Calculated properties

compound	case	functional	remark	result
a free-standing (110) film of 8 cation layers cut from polar orthorhombic (Pca21) HfO2	polar axis c, with 5 H2O taken up on each face per 36 Å² cell	r2SCAN+rVV10	not checked against measurements; some molecules are loosely bound and turn easily; sensitive to the arrangement of H	CN_eff (cation layer 7 from the higher-E_vac side) 6.6; CN_eff (cation layer 8 from the higher-E_vac side) 6.8
free-standing (001) slab of polar orthorhombic (Pca21) ZrO2 with 8 cation layers	polar axis c, with 1 × (F⁻ added on the positive face and O replaced by F on the negative face) per 27 Å² cell	r2SCAN+rVV10	not checked against measurements	effective co-ordination number of cation layer 7, counting inwards from the face with positive bound polarisation charge 6.6; effective co-ordination number of cation layer 8, counting inwards from the face with positive bound polarisation charge 5.7